Computed values

r2SCAN predicts that tetragonal Ag2 S4 Si1 Zn1 (I-4) (temperature: 100) has a lattice thermal conductivity along [001] at 100 K obtained by solving the BTE with r2SCAN force constants of 2.42 W/(m K).
r2SCAN+U gives tetragonal Bi2 Ni1 O6 (P4_2/mnm) a lowest optical phonon frequency at Γ of 64 cm⁻¹ and a highest Γ-point phonon frequency without LO–TO splitting of 666 cm⁻¹.